{"formula": "KTlTeSe4", "sg": "Cm", "xc": "r2SCAN+rVV10", "average net Bader charge per K atom [e]": 0.81, "average net Bader charge per Tl atom [e]": 0.56, "average net Bader charge per Te atom [e]": 0.36, "average net Bader charge per Se atom [e]": -0.43}
{"formula": "NiVO4", "sg": "Cm", "xc": "r2SCAN+U", "elastic modulus c11 [GPa]": 229, "elastic modulus c12 [GPa]": 88.3, "elastic modulus c13 [GPa]": 84.8, "elastic modulus c22 [GPa]": 229, "elastic modulus c23 [GPa]": 84.3, "elastic modulus c33 [GPa]": 257}
{"formula": "Rb₂Cu₂GeCl₆", "sg": "C2/m", "xc": "r2SCAN+SOC", "spin splitting ΔEVB [meV]": 0.00, "valence-band spin-splitting constant [eV Å]": 0.00, "conduction band spin-splitting energy [meV]": 0.00, "coefficient α of the linear-in-k spin splitting in the conduction band [eV Å]": 0.00}
{"formula": "CeTe4Br6", "sg": "C2/m", "xc": "r2SCAN+rVV10", "average net Bader charge per Ce atom [e]": 2.04, "average net Bader charge per Te atom [e]": 0.33, "average net Bader charge per Br atom [e]": -0.56}